Simulation summary

crystal & case & theory & remark & result \\
\hline
Si-N cleavage reaction in the SiN_x wet etch by aqueous H$_3$PO$_4$ (model cluster Si(NH$_2$)$_3$-NHSiF$_3$) & associative attack at 1 molar etchant, with 3 more water molecules included explicitly & ωB97M-V/C-PCM//B3LYP-D4 & this method missed its lab check; the change with temperature is unreliable; probably overstates the barrier, as another protonated group would leave first; ωB97M-V's Si-N barriers are far below those from measured etch rates & log10 of the Eyring rate per bond in s⁻¹ (80 °C, 1 mol/L of etchant) -8.1; log10 of the Eyring rate per bond in s⁻¹ (160 °C, 1 mol/L of etchant) -4.4 \\
model structure 2 for the SiO$_2$-on-Si(001) system & interstitial H (charge +1; 2.5 Å into the Si from the interface; nearest its centre are H at 0.0 Å, Si at 1.7 Å and Si at 1.7 Å) in a stack & PBEsol on HSE06 geometries & atoms' shifts narrowly missed their lab check; one small model of the interface & initial-state Si 2p binding-energy shift caused by the defect (one atom 3.3 Å from the defect's centre) 0.32 eV; initial-state Si 2p binding-energy shift caused by the defect (one atom 3.4 Å from the defect's centre, the lower in value of 2 sorts there) 0.32 eV; initial-state Si 2p binding-energy shift caused by the defect (one atom 3.4 Å from the defect's centre, the higher in value of 2 sorts there) 0.39 eV; initial-state O 1s binding-energy shift caused by the defect (one atom 3.4 Å from the defect's centre) 0.37 eV; initial-state O 1s binding-energy shift caused by the defect (one atom 3.8 Å from the defect's centre) 0.39 eV; initial-state Si 2p binding-energy shift caused by the defect (mean over 2 atoms 3.9 Å from the defect's centre) 0.34 eV \\
clean W(110) surface & reaction SiMe2(NMe2)2 → SiMe2(NMe2)* + NMe2* (SiMe2(NMe2)2 = bis(dimethylamino)dimethylsilane), in-plane cell area 1.13 nm², pressure of the gas 10 Pa & transition-state theory on r2SCAN+rVV10 & this method missed its lab check on sticking probabilities; crowded by its periodic images & log10 of the net rate per site in s⁻¹, ignoring competing reactions (150 °C) 4.3; log10 of the net rate per site in s⁻¹, ignoring competing reactions (250 °C) 4.3; log10 of the net rate per site in s⁻¹, ignoring competing reactions (350 °C) 4.2; log10 of the net rate per site in s⁻¹, ignoring competing reactions (450 °C) 4.2 \\
gas-phase dissociative electron attachment e⁻ + GeCl3(OMe) → GeCl3 + OCH3⁻ & - & B2GP-PLYP-D3(BJ)//ωB97X-D3(BJ) & not checked against measurements & thermochemical threshold energy at 0 K 2.20 eV \\